crystal	space group	system	functional	result
CuTiHf	I4mm	(110) slab, 8.6 Å slab	AM05	work function 3.33 eV
Sn₂In₂Mg₅	C2/m	(001) slab, 18.5 Å slab	r²SCAN	mean density of states in a window of roughly ±0.2 eV centred on E_F 0.346 states/eV per atom
Al₆CuPt₃	P3m1	(112̄0) slab, 4.2 Å slab	r²SCAN	mean nearest-neighbour distance 2.509 Å; slab thickness d between the centres of the outermost atoms 2.166 Å; shortest nearest-neighbor distance 2.488 Å
Ru₁₂Mo₃V	Imm2	-	r²SCAN	bulk elastic modulus 314 GPa